Relaxed structures from a DFT study of Os on Cd's site in CdTe (F-43m)

They can include metastable forms and reference structures, such as a clean host or a free molecule. Learned potentials proposed many of the starting structures, and made any amorphous part.

A periodic cell (Cd107OsTe108, charge -1, net moment 3 μB), relaxed in HSE06:
216
Lattice="0 0 19.6721 0 19.6724 0 -19.6724 0 0" pbc="T T T"
Te -18.034 1.638 1.636
Te -11.479 1.636 1.636
Te -4.915 1.639 1.637
Te -14.756 4.916 1.639
Te -8.196 4.916 1.639
Te -1.639 4.915 1.637
Te -18.036 8.193 1.636
Te -11.476 8.196 1.639
Te -4.916 8.196 1.639
Te -14.756 11.476 1.639
Te -8.196 11.476 1.639
Te -1.636 11.479 1.636
Te -18.034 14.757 1.637
Te -11.476 14.756 1.639
Te -4.916 14.756 1.639
Te -14.757 18.034 1.637
Te -8.193 18.036 1.636
Te -1.638 18.034 1.636
Cd -16.399 0 3.279
Cd -9.836 0 3.279
Cd -3.274 0 3.279
Cd -13.118 3.275 3.279
Cd -6.554 3.275 3.279
Cd 0 3.274 3.279
Cd -16.398 6.554 3.279
Cd -9.836 6.555 3.279
Cd -3.275 6.554 3.279
Cd -13.117 9.836 3.279
Cd -6.555 9.836 3.279
Cd 0 9.836 3.279
Cd -16.398 13.118 3.278
Cd -9.836 13.117 3.278
Cd -3.275 13.118 3.279
Cd -13.118 16.398 3.278
Cd -6.554 16.398 3.279
Cd 0 16.399 3.279
Te -14.757 1.639 4.921
Te -8.193 1.636 4.922
Te -1.638 1.638 4.922
Te -18.033 4.915 4.921
Te -11.476 4.916 4.919
Te -4.916 4.915 4.92
Te -14.755 8.196 4.919
Te -8.196 8.196 4.919
Te -1.636 8.192 4.922
Te -18.036 11.479 4.922
Te -11.476 11.476 4.919
Te -4.916 11.476 4.919
Te -14.756 14.756 4.919
Te -8.196 14.756 4.919
Te -1.639 14.757 4.921
Te -18.034 18.034 4.922
Te -11.479 18.036 4.922
Te -4.915 18.033 4.921
Cd -6.544 0.005 6.571
Cd 0 0 6.578
Cd -16.405 3.268 6.571
Cd -9.836 3.275 6.561
Cd -3.277 3.277 6.568
Cd -0.005 6.544 6.571
Cd -13.119 6.554 6.561
Cd -6.555 6.555 6.56
Cd -16.398 9.836 6.56
Cd -9.836 9.836 6.56
Cd -3.275 9.836 6.561
Cd -19.668 13.128 6.57
Cd -13.117 13.117 6.56
Cd -6.554 13.119 6.561
Cd -16.396 16.395 6.568
Cd -9.836 16.398 6.56
Cd -3.268 16.405 6.571
Cd -13.128 19.668 6.57
Te -18.034 1.637 8.211
Te -11.478 1.638 8.2
Te -4.901 1.632 8.214
Te -14.756 4.916 8.199
Te -8.195 4.915 8.199
Te -1.632 4.901 8.214
Te -18.033 8.194 8.2
Te -11.475 8.196 8.199
Te -4.916 8.195 8.199
Te -14.756 11.476 8.199
Te -8.196 11.476 8.199
Te -1.639 11.478 8.2
Te -18.04 14.77 8.213
Te -11.476 14.756 8.199
Te -4.916 14.756 8.199
Te -14.77 18.039 8.213
Te -8.194 18.033 8.2
Te -1.637 18.034 8.211
Cd -9.836 0 9.841
Cd -13.129 3.268 9.847
Cd -6.546 3.277 9.838
Cd -16.405 6.544 9.847
Cd -3.277 6.546 9.838
Cd -9.836 6.554 9.84
Cd -13.118 9.836 9.84
Cd -6.554 9.836 9.84
Cd 0 9.836 9.841
Cd -16.395 13.125 9.838
Cd -9.836 13.118 9.84
Cd -3.268 13.129 9.847
Cd -13.125 16.395 9.838
Cd -6.544 16.405 9.847
Cd -3.222 0.036 9.893
Cd -0.036 3.223 9.892
Cd -19.636 16.449 9.891
Cd -16.449 19.636 9.891
Te -14.768 1.637 11.477
Te -8.192 1.638 11.477
Te -18.034 4.904 11.478
Te -11.478 4.915 11.476
Te -4.901 4.901 11.483
Te -14.757 8.194 11.476
Te -8.193 8.193 11.479
Te -1.638 8.192 11.477
Te -18.034 11.479 11.477
Te -11.479 11.479 11.479
Te -4.915 11.478 11.476
Te -14.77 14.77 11.482
Te -8.194 14.757 11.476
Te -1.638 14.768 11.477
Te -11.479 18.034 11.477
Te -4.903 18.034 11.478
Te -1.531 1.531 11.583
Te -18.14 18.139 11.581
Cd -13.136 0 13.115
Cd -6.537 0 13.115
Os 0.002 -0.001 13.116
Cd -3.222 3.222 13.078
Cd -9.836 3.273 13.115
Cd -13.128 6.545 13.119
Cd -6.544 6.544 13.11
Cd 0 6.537 13.115
Cd -16.399 9.836 13.115
Cd -9.836 9.836 13.114
Cd -3.274 9.836 13.115
Cd -13.128 13.128 13.11
Cd -6.545 13.128 13.119
Cd 0 13.136 13.115
Cd -16.449 16.449 13.077
Cd -9.836 16.399 13.115
Cd -16.449 3.223 13.151
Cd -3.223 16.449 13.152
Te -18.14 1.534 14.648
Te -1.533 18.139 14.648
Te -14.77 4.902 14.747
Te -4.902 14.77 14.748
Te -11.48 1.638 14.753
Te -4.903 1.637 14.753
Te -8.194 4.915 14.754
Te -1.637 4.903 14.753
Te -18.034 8.193 14.753
Te -11.479 8.193 14.751
Te -4.915 8.194 14.754
Te -14.757 11.478 14.754
Te -8.193 11.479 14.751
Te -1.638 11.479 14.753
Te -18.035 14.769 14.752
Te -11.478 14.757 14.754
Te -14.769 18.035 14.752
Te -8.193 18.034 14.753
Cd -16.449 0.037 16.338
Cd -19.636 3.224 16.338
Cd -0.037 16.449 16.338
Cd -3.224 19.636 16.338
Cd -9.836 0 16.388
Cd -13.126 3.277 16.391
Cd -6.544 3.268 16.382
Cd -16.395 6.547 16.392
Cd -3.268 6.544 16.383
Cd -9.836 6.554 16.389
Cd -13.118 9.837 16.389
Cd -6.554 9.836 16.389
Cd 0 9.836 16.388
Cd -16.405 13.129 16.382
Cd -9.837 13.118 16.389
Cd -3.277 13.125 16.392
Cd -13.129 16.405 16.382
Cd -6.547 16.396 16.392
Te -14.77 1.633 18.017
Te -8.194 1.639 18.03
Te -1.637 1.638 18.019
Te -18.039 4.902 18.017
Te -11.476 4.916 18.031
Te -4.916 4.916 18.031
Te -14.756 8.196 18.031
Te -8.196 8.196 18.031
Te -1.639 8.194 18.03
Te -18.034 11.478 18.03
Te -11.476 11.476 18.031
Te -4.916 11.476 18.031
Te -14.756 14.756 18.031
Te -8.196 14.756 18.031
Te -1.633 14.77 18.017
Te -18.035 18.035 18.018
Te -11.479 18.034 18.03
Te -4.902 18.04 18.017
Cd -13.128 0.005 19.659
Cd 0 0 19.651
Cd -16.395 3.277 19.662
Cd -9.836 3.275 19.669
Cd -3.268 3.268 19.658
Cd -19.668 6.545 19.659
Cd -13.117 6.555 19.67
Cd -6.554 6.554 19.668
Cd -16.398 9.837 19.669
Cd -9.836 9.836 19.67
Cd -3.275 9.836 19.669
Cd -13.119 13.119 19.668
Cd -6.555 13.118 19.67
Cd -0.005 13.128 19.659
Cd -16.405 16.405 19.658
Cd -9.837 16.398 19.669
Cd -3.277 16.396 19.662
Cd -6.545 19.668 19.659

A periodic cell (Cd107OsTe108, net moment 2 μB), relaxed in HSE06:
216
Lattice="0 0 19.6721 0 19.6724 0 -19.6724 0 0" pbc="T T T"
Cd -19.669 0.003 0.007
Cd -16.393 3.279 0.001
Cd -9.837 3.275 0
Cd -3.286 3.283 0.006
Cd -13.115 6.556 0.001
Cd -6.559 6.564 -0.001
Cd -16.395 9.834 0.003
Cd -13.108 13.115 0
Cd -16.388 16.388 0.007
Te -18.03 1.642 1.645
Te -11.48 1.636 1.639
Te -4.92 1.637 1.639
Te -14.755 4.916 1.644
Te -8.198 4.919 1.638
Te -1.639 4.92 1.641
Te -18.035 8.193 1.641
Te -11.474 8.198 1.638
Te -4.914 8.205 1.634
Te -14.752 11.476 1.639
Te -8.19 11.484 1.632
Te -1.63 11.494 1.621
Te -18.035 14.753 1.64
Te -11.467 14.761 1.634
Te -4.904 14.77 1.619
Te -14.751 18.034 1.642
Te -8.178 18.045 1.618
Te -1.638 18.034 1.64
Cd -16.394 -0.001 3.281
Cd -3.278 0.001 3.279
Cd -13.119 3.272 3.286
Cd -6.563 3.276 3.28
Cd -0.002 3.279 3.281
Cd -16.399 6.552 3.286
Cd -9.839 6.556 3.28
Cd -3.279 6.563 3.278
Cd -13.116 9.834 3.281
Cd -6.557 9.84 3.275
Cd -0.005 9.842 3.273
Cd -16.395 13.113 3.281
Cd -9.833 13.117 3.275
Cd -3.276 13.123 3.266
Cd -13.109 16.396 3.28
Cd -6.552 16.399 3.266
Cd 0 16.395 3.279
Cd -9.832 19.668 3.273
Te -14.761 1.636 4.93
Te -8.199 1.636 4.924
Te -1.641 1.64 4.919
Te -18.036 4.91 4.93
Te -11.479 4.916 4.922
Te -4.919 4.919 4.917
Te -14.756 8.193 4.922
Te -8.197 8.199 4.916
Te -1.633 8.191 4.924
Te -18.035 11.474 4.922
Te -11.474 11.477 4.917
Te -4.914 11.481 4.91
Te -14.753 14.756 4.919
Te -8.193 14.761 4.911
Te -1.639 14.754 4.917
Te -18.033 18.032 4.92
Te -11.483 18.041 4.928
Te -4.919 18.034 4.917
Cd -6.552 0.002 6.564
Cd -16.407 3.265 6.576
Cd -9.846 3.272 6.564
Cd -3.281 3.28 6.559
Cd -0.009 6.538 6.577
Cd -13.121 6.551 6.564
Cd -6.562 6.557 6.558
Cd -16.399 9.829 6.563
Cd -9.839 9.835 6.559
Cd -3.279 9.837 6.552
Cd -13.115 13.114 6.559
Cd -6.559 13.116 6.551
Cd 0 13.12 6.562
Cd -16.393 16.395 6.56
Cd -9.836 16.396 6.555
Cd -3.281 16.394 6.555
Cd -13.14 19.663 6.583
Cd -0.005 19.669 6.557
Te -18.051 1.624 8.219
Te -11.49 1.635 8.208
Te -4.908 1.64 8.207
Te -14.762 4.91 8.205
Te -8.203 4.916 8.199
Te -1.637 4.886 8.229
Te -18.036 8.185 8.205
Te -11.479 8.193 8.199
Te -4.919 8.198 8.196
Te -14.755 11.471 8.199
Te -8.198 11.477 8.196
Te -1.639 11.474 8.195
Te -18.032 14.76 8.204
Te -11.477 14.757 8.198
Te -4.92 14.753 8.194
Te -14.797 18.04 8.239
Te -8.197 18.034 8.198
Te -1.642 18.031 8.196
Cd -9.839 -0.001 9.838
Cd -3.259 0.008 9.848
Cd -6.558 3.28 9.835
Cd -16.407 6.539 9.85
Cd -9.846 6.551 9.843
Cd -3.281 6.556 9.835
Cd -13.119 9.83 9.843
Cd -6.563 9.835 9.839
Cd -0.002 9.834 9.836
Cd -16.393 13.114 9.836
Cd -9.837 13.115 9.839
Cd -3.286 13.11 9.832
Cd -13.121 16.395 9.836
Cd -6.557 16.393 9.836
Cd -0.004 16.4 9.84
Cd -0.027 3.223 9.892
Cd -13.141 3.262 9.853
Cd -16.472 19.644 9.906
Te -14.787 1.621 11.494
Te -8.199 1.641 11.474
Te -18.051 4.896 11.491
Te -11.49 4.907 11.479
Te -4.908 4.908 11.475
Te -14.761 8.185 11.479
Te -8.199 8.191 11.478
Te -1.641 8.196 11.475
Te -18.03 11.47 11.473
Te -11.48 11.476 11.479
Te -4.92 11.476 11.478
Te -1.633 14.742 11.466
Te -14.767 14.765 11.477
Te -8.194 14.757 11.478
Te -11.479 18.033 11.477
Te -4.918 18.043 11.468
Te -1.586 1.517 11.597
Te -18.177 18.066 11.605
Cd -6.557 0.004 13.111
Os -19.614 0.054 13.062
Cd -16.472 3.209 13.144
Cd -9.839 3.277 13.116
Cd -3.258 3.266 13.107
Cd -13.14 6.532 13.124
Cd -6.552 6.55 13.113
Cd -0.005 6.558 13.119
Cd -16.394 9.834 13.116
Cd -9.832 9.842 13.119
Cd -3.278 9.836 13.114
Cd -19.669 13.108 13.112
Cd -13.122 13.123 13.113
Cd -6.52 13.155 13.12
Cd -16.414 16.406 13.114
Cd -9.836 16.397 13.115
Cd -3.185 16.481 13.08
Cd -13.122 19.668 13.12
Te -1.423 18.225 14.563
Te -18.176 1.51 14.722
Te -4.918 1.647 14.745
Te -14.797 4.876 14.747
Te -11.483 8.187 14.746
Te -8.178 11.497 14.742
Te -4.848 14.823 14.721
Te -11.479 1.638 14.754
Te -8.197 4.917 14.753
Te -1.642 4.919 14.756
Te -18.033 8.195 14.755
Te -4.919 8.198 14.753
Te -14.751 11.473 14.753
Te -1.638 11.475 14.753
Te -18.024 14.74 14.75
Te -11.476 14.757 14.753
Te -14.763 18.032 14.756
Te -8.194 18.036 14.751
Cd -3.185 0.035 16.306
Cd -19.632 16.468 16.319
Cd -16.413 0.001 16.382
Cd -9.836 0 16.39
Cd -13.121 3.279 16.392
Cd -6.557 3.279 16.395
Cd -0.004 3.275 16.388
Cd -16.393 6.555 16.393
Cd -9.836 6.56 16.391
Cd -3.281 6.56 16.393
Cd -13.109 9.835 16.392
Cd -6.552 9.849 16.388
Cd 0 9.836 16.392
Cd -16.388 13.108 16.399
Cd -9.824 13.124 16.388
Cd -3.265 13.143 16.378
Cd -13.118 16.396 16.391
Cd -6.527 16.41 16.377
Te -14.766 1.638 18.023
Te -8.194 1.637 18.031
Te -1.633 1.649 18.045
Te -18.032 4.911 18.027
Te -11.476 4.917 18.03
Te -4.92 4.921 18.034
Te -14.753 8.196 18.031
Te -8.193 8.204 18.026
Te -1.639 8.198 18.033
Te -18.035 11.475 18.034
Te -11.467 11.481 18.026
Te -4.904 11.496 18.017
Te -14.751 14.752 18.035
Te -8.175 14.772 18.016
Te -1.61 14.815 17.972
Te -18.024 18.037 18.047
Te -11.476 18.034 18.03
Te -4.849 18.066 17.965
Cd -0.005 13.149 19.638
Cd -3.265 16.409 19.644
Cd -6.52 19.667 19.633
Cd -13.122 0.002 19.664
Cd 0 6.553 19.667
Cd -9.833 9.84 19.67
Cd -3.276 9.849 19.665
Cd -6.55 13.125 19.662
Cd -9.824 16.399 19.663

A periodic cell (Cd107OsTe108, charge +1, net moment 1 μB), relaxed in HSE06:
216
Lattice="0 0 19.6721 0 19.6724 0 -19.6724 0 0" pbc="T T T"
Cd -16.394 3.282 0.01
Cd -9.833 3.279 0
Cd -3.283 3.287 0.007
Cd -13.115 6.561 -0.001
Cd -16.398 9.836 0
Cd -9.832 9.836 -0.002
Cd -13.108 13.106 0.007
Cd -16.377 16.369 0.026
Cd -9.824 16.388 0.002
Cd -19.666 19.67 0.032
Cd -13.107 19.667 0.008
Te -18.027 1.643 1.65
Te -11.473 1.64 1.641
Te -4.916 1.636 1.633
Te -14.757 4.922 1.642
Te -8.194 4.922 1.635
Te -1.634 4.92 1.634
Te -18.042 8.188 1.628
Te -11.476 8.2 1.639
Te -4.911 8.203 1.631
Te -14.759 11.474 1.644
Te -8.191 11.479 1.634
Te -1.627 11.486 1.616
Te -18.036 14.743 1.644
Te -11.473 14.756 1.642
Te -4.906 14.76 1.625
Te -14.748 18.03 1.645
Te -8.18 18.039 1.625
Te -1.64 18.028 1.646
Cd -13.115 3.279 3.281
Cd -6.559 3.28 3.274
Cd 0 3.285 3.278
Cd -16.398 6.566 3.281
Cd -9.836 6.56 3.278
Cd -3.274 6.567 3.274
Cd -13.116 9.836 3.283
Cd -6.556 9.837 3.274
Cd 0.001 9.844 3.277
Cd -16.397 13.106 3.292
Cd -9.836 13.111 3.279
Cd -3.274 13.108 3.266
Cd -13.113 16.388 3.29
Cd -6.557 16.389 3.269
Cd 0.001 16.387 3.279
Cd -16.387 19.67 3.281
Cd -9.837 19.664 3.277
Cd -3.285 19.67 3.276
Te -14.755 1.636 4.924
Te -8.201 1.641 4.914
Te -1.645 1.644 4.908
Te -18.037 4.92 4.923
Te -11.479 4.922 4.92
Te -4.917 4.924 4.912
Te -14.762 8.203 4.926
Te -8.197 8.201 4.917
Te -1.631 8.192 4.926
Te -18.045 11.486 4.942
Te -11.48 11.479 4.923
Te -4.913 11.476 4.914
Te -1.635 14.745 4.916
Te -14.765 14.759 4.934
Te -8.198 14.756 4.916
Te -18.031 18.028 4.913
Te -11.49 18.04 4.934
Te -4.922 18.031 4.914
Cd -0.006 -0.001 6.525
Cd -3.28 3.285 6.544
Cd -3.292 16.372 6.536
Cd -6.568 19.668 6.547
Cd -16.389 3.287 6.55
Cd -9.841 3.28 6.555
Cd -0.007 6.541 6.577
Cd -13.119 6.563 6.56
Cd -6.558 6.562 6.556
Cd -16.403 9.836 6.571
Cd -9.84 9.837 6.559
Cd -3.274 9.839 6.556
Cd -19.667 13.145 6.592
Cd -13.123 13.113 6.565
Cd -6.563 13.108 6.551
Cd -16.403 16.399 6.57
Cd -9.846 16.389 6.557
Cd -13.143 19.666 6.585
Te -18.046 1.631 8.183
Te -11.481 1.636 8.198
Te -4.931 1.654 8.183
Te -14.759 4.915 8.202
Te -8.203 4.924 8.197
Te -1.64 4.879 8.229
Te -18.038 8.183 8.21
Te -11.484 8.203 8.204
Te -4.914 8.197 8.201
Te -14.771 11.488 8.214
Te -8.201 11.476 8.201
Te -1.635 11.479 8.204
Te -4.92 14.749 8.194
Te -11.49 14.759 8.208
Te -8.2 18.03 8.192
Te -1.648 18.035 8.168
Te -18.055 14.819 8.258
Te -14.809 18.048 8.253
Cd -13.108 3.287 9.831
Cd -6.571 3.285 9.834
Cd -16.404 6.538 9.846
Cd -9.84 6.567 9.84
Cd -3.278 6.557 9.836
Cd -13.129 9.837 9.845
Cd -6.558 9.839 9.84
Cd -0.001 9.834 9.839
Cd -16.406 13.134 9.848
Cd -9.849 13.108 9.84
Cd -3.283 13.114 9.832
Cd -13.127 16.399 9.846
Cd -6.579 16.372 9.822
Cd -3.35 19.615 9.765
Cd -9.838 19.67 9.829
Cd -16.433 0.052 9.876
Cd -19.665 3.233 9.85
Cd -0.048 16.464 9.883
Te -1.593 1.441 11.522
Te -14.738 1.63 11.489
Te -8.207 1.644 11.469
Te -18.05 4.879 11.492
Te -11.48 4.92 11.48
Te -4.885 4.88 11.475
Te -14.768 8.182 11.481
Te -8.188 8.192 11.484
Te -1.638 8.19 11.477
Te -18.034 11.474 11.477
Te -11.498 11.486 11.487
Te -4.911 11.479 11.48
Te -8.199 14.745 11.48
Te -14.811 14.815 11.497
Te -1.632 14.759 11.483
Te -11.469 18.028 11.474
Te -4.947 18.035 11.466
Te -18.217 18.234 11.673
Cd -6.59 -0.001 13.108
Os -0.007 0.127 13.107
Cd -16.419 3.222 13.104
Cd -3.265 3.234 13.122
Cd -9.836 3.286 13.115
Cd -13.14 6.536 13.122
Cd -6.537 6.541 13.108
Cd -0.001 6.558 13.114
Cd -16.397 9.833 13.116
Cd -9.837 9.844 13.115
Cd -3.275 9.834 13.114
Cd -13.148 13.143 13.11
Cd -6.522 13.145 13.12
Cd 0.001 13.102 13.116
Cd -9.836 16.387 13.115
Cd -3.232 16.464 13.066
Cd -13.082 19.67 13.121
Cd -16.433 16.457 13.165
Te -1.442 18.234 14.569
Te -18.088 1.413 14.698
Te -4.932 1.631 14.741
Te -8.192 4.92 14.75
Te -1.623 4.879 14.736
Te -11.486 8.188 14.745
Te -4.904 8.183 14.749
Te -8.172 11.486 14.742
Te -4.856 14.818 14.731
Te -11.464 1.643 14.76
Te -14.795 4.871 14.751
Te -18.035 8.189 14.752
Te -14.76 11.478 14.75
Te -1.638 11.474 14.753
Te -11.47 14.743 14.75
Te -18.036 14.756 14.75
Te -14.718 18.029 14.765
Te -8.202 18.028 14.756
Cd -3.239 0.052 16.353
Cd -0.01 3.221 16.367
Cd -13.105 3.282 16.393
Cd -6.565 3.287 16.398
Cd -3.268 6.538 16.383
Cd -16.396 6.553 16.391
Cd -9.833 6.566 16.389
Cd -13.114 9.836 16.389
Cd -6.543 9.836 16.384
Cd 0.001 9.833 16.39
Cd -16.387 13.111 16.4
Cd -9.822 13.106 16.39
Cd -3.266 13.134 16.381
Cd -13.089 16.369 16.41
Cd -6.544 16.399 16.383
Cd -19.622 16.458 16.353
Cd -9.833 19.67 16.4
Cd -16.325 19.605 16.461
Te -14.745 1.649 18.042
Te -8.19 1.636 18.032
Te -1.626 1.63 18.048
Te -18.036 4.871 17.992
Te -11.472 4.922 18.03
Te -4.913 4.915 18.028
Te -14.76 8.193 18.027
Te -8.189 8.203 18.025
Te -1.634 8.182 18.019
Te -18.036 11.478 18.027
Te -11.471 11.474 18.028
Te -4.9 11.488 18.015
Te -14.749 14.747 18.038
Te -8.181 14.759 18.021
Te -1.617 14.815 17.975
Te -11.469 18.03 18.039
Te -4.862 18.048 17.977
Te -18.021 18.029 18.068
Cd -19.665 6.536 19.647
Cd -0.004 13.143 19.638
Cd -6.529 19.666 19.644
Cd -6.554 6.563 19.668
Cd -3.269 9.837 19.658
Cd -6.549 13.113 19.664
Cd -3.268 16.399 19.659

A periodic cell (Cd107OsTe108, charge +2), relaxed in HSE06:
216
Lattice="0 0 19.6721 0 19.6724 0 -19.6724 0 0" pbc="T T T"
Cd -13.068 0 0
Cd -6.605 0 0
Cd -9.836 3.287 0
Cd -13.133 6.539 0.004
Cd 0 6.605 0
Cd -16.385 9.836 0
Cd -9.836 9.836 0
Cd -3.287 9.836 0
Cd -6.54 13.133 0.004
Cd 0.001 13.068 0.001
Cd -9.836 16.385 0
Os -19.668 19.668 0.005
Cd -3.285 3.285 0.074
Cd -16.388 16.388 0.072
Te -18.2 1.475 1.472
Te -1.475 18.2 1.472
Te -11.466 1.643 1.644
Te -4.938 1.631 1.631
Te -14.796 4.876 1.637
Te -8.194 4.919 1.636
Te -1.631 4.938 1.631
Te -18.028 8.206 1.644
Te -11.486 8.186 1.633
Te -4.919 8.193 1.636
Te -14.753 11.479 1.636
Te -8.186 11.486 1.633
Te -1.643 11.465 1.644
Te -18.041 14.735 1.631
Te -11.479 14.753 1.636
Te -4.876 14.796 1.637
Te -14.735 18.041 1.631
Te -8.206 18.029 1.644
Cd -9.836 0 3.287
Cd -3.287 0.074 3.286
Cd -13.11 3.275 3.276
Cd -6.576 3.296 3.295
Cd -0.074 3.287 3.287
Cd -16.397 6.563 3.276
Cd -9.839 6.561 3.278
Cd -3.296 6.576 3.295
Cd -13.112 9.834 3.278
Cd -6.561 9.839 3.278
Cd 0 9.836 3.287
Cd -16.377 13.098 3.295
Cd -9.834 13.112 3.278
Cd -3.275 13.11 3.276
Cd -19.6 16.388 3.284
Cd -13.097 16.378 3.295
Cd -6.563 16.397 3.276
Cd -16.387 19.6 3.285
Te -14.797 1.636 4.876
Te -8.193 1.635 4.919
Te -1.63 1.63 4.938
Te -18.035 4.876 4.876
Te -11.48 4.912 4.913
Te -4.918 4.918 4.919
Te -14.759 8.191 4.913
Te -8.197 8.197 4.915
Te -1.635 8.193 4.919
Te -18.036 11.479 4.919
Te -11.475 11.475 4.915
Te -4.912 11.481 4.913
Te -14.754 14.754 4.919
Te -8.191 14.759 4.913
Te -1.636 14.797 4.876
Te -18.041 18.041 4.937
Te -11.479 18.037 4.919
Te -4.876 18.035 4.876
Cd -13.133 0.003 6.539
Cd -19.669 6.539 6.539
Cd -0.003 13.134 6.539
Cd -6.539 19.669 6.539
Cd 0.001 0 6.604
Cd -16.397 3.275 6.563
Cd -9.839 3.277 6.561
Cd -3.295 3.295 6.575
Cd -13.115 6.557 6.557
Cd -6.563 6.564 6.564
Cd -16.395 9.834 6.56
Cd -9.836 9.836 6.559
Cd -3.277 9.839 6.561
Cd -13.109 13.109 6.563
Cd -6.557 13.115 6.557
Cd -16.378 16.378 6.575
Cd -9.834 16.395 6.56
Cd -3.275 16.397 6.562
Te -18.028 1.643 8.207
Te -11.486 1.631 8.186
Te -4.919 1.635 8.193
Te -14.759 4.912 8.192
Te -8.197 4.914 8.197
Te -1.635 4.919 8.193
Te -18.04 8.186 8.186
Te -11.477 8.195 8.195
Te -4.914 8.197 8.197
Te -14.757 11.475 8.197
Te -8.195 11.477 8.195
Te -1.631 11.486 8.186
Te -18.036 14.754 8.193
Te -11.475 14.757 8.197
Te -4.912 14.76 8.192
Te -14.753 18.036 8.193
Te -8.186 18.04 8.186
Te -1.643 18.029 8.207
Cd -16.385 0 9.836
Cd -9.836 0 9.836
Cd -3.287 0 9.836
Cd -13.111 3.277 9.833
Cd -6.561 3.278 9.839
Cd 0 3.287 9.836
Cd -16.395 6.561 9.833
Cd -9.836 6.559 9.836
Cd -3.277 6.561 9.839
Cd -13.113 9.836 9.836
Cd -6.559 9.836 9.836
Cd 0 9.836 9.836
Cd -16.395 13.112 9.838
Cd -9.836 13.113 9.836
Cd -3.277 13.111 9.833
Cd -13.112 16.394 9.838
Cd -6.561 16.394 9.833
Cd 0 16.385 9.836
Te -14.753 1.635 11.479
Te -8.185 1.631 11.487
Te -1.644 1.644 11.466
Te -18.037 4.919 11.479
Te -11.475 4.914 11.475
Te -4.912 4.912 11.481
Te -14.757 8.197 11.475
Te -8.195 8.195 11.477
Te -1.631 8.186 11.487
Te -18.04 11.487 11.487
Te -11.477 11.477 11.477
Te -4.914 11.475 11.475
Te -14.759 14.759 11.481
Te -8.197 14.757 11.475
Te -1.635 14.753 11.479
Te -18.028 18.028 11.466
Te -11.486 18.04 11.487
Te -4.919 18.037 11.479
Cd -6.539 0.004 13.133
Cd 0 0 13.067
Cd -16.377 3.296 13.096
Cd -9.833 3.278 13.111
Cd -3.276 3.276 13.111
Cd -0.004 6.539 13.133
Cd -13.109 6.564 13.108
Cd -6.557 6.557 13.115
Cd -16.395 9.839 13.111
Cd -9.836 9.836 13.113
Cd -3.278 9.833 13.111
Cd -19.669 13.133 13.133
Cd -13.115 13.115 13.115
Cd -6.563 13.109 13.109
Cd -16.397 16.397 13.11
Cd -9.839 16.394 13.111
Cd -3.296 16.377 13.096
Cd -13.133 19.669 13.133
Te -18.041 1.631 14.734
Te -1.631 18.041 14.734
Te -11.479 1.635 14.753
Te -4.874 1.636 14.798
Te -14.754 4.918 14.754
Te -8.191 4.912 14.76
Te -1.636 4.874 14.798
Te -18.037 8.194 14.753
Te -11.475 8.197 14.758
Te -4.912 8.191 14.76
Te -14.759 11.481 14.76
Te -8.197 11.475 14.758
Te -1.635 11.479 14.753
Te -18.035 14.796 14.797
Te -11.48 14.759 14.76
Te -4.918 14.754 14.754
Te -14.796 18.035 14.796
Te -8.194 18.037 14.753
Cd -9.836 0 16.385
Cd -16.386 0.074 16.385
Cd -19.598 3.285 16.387
Cd -13.097 3.295 16.377
Cd -6.562 3.276 16.396
Cd -16.377 6.576 16.376
Cd -9.833 6.561 16.394
Cd -3.276 6.562 16.396
Cd -13.111 9.839 16.395
Cd -6.561 9.833 16.395
Cd 0 9.836 16.385
Cd -16.396 13.11 16.397
Cd -9.839 13.111 16.395
Cd -3.295 13.097 16.377
Cd -13.11 16.396 16.397
Cd -6.576 16.377 16.376
Cd -0.074 16.386 16.385
Cd -3.284 19.598 16.388
Te -14.734 1.631 18.041
Te -8.206 1.644 18.028
Te -18.041 4.938 18.041
Te -11.479 4.919 18.037
Te -4.874 4.874 18.036
Te -14.753 8.193 18.037
Te -8.185 8.186 18.041
Te -1.644 8.206 18.028
Te -18.028 11.466 18.029
Te -11.486 11.486 18.041
Te -4.919 11.479 18.037
Te -1.63 14.734 18.042
Te -14.797 14.797 18.036
Te -8.193 14.753 18.037
Te -11.466 18.029 18.029
Te -4.938 18.041 18.041
Te -1.467 1.467 18.205
Te -18.2 18.201 18.197
Cd -16.386 3.287 19.598
Cd -3.288 16.385 19.598
Cd -6.539 6.539 19.668
Cd -13.133 13.133 19.669
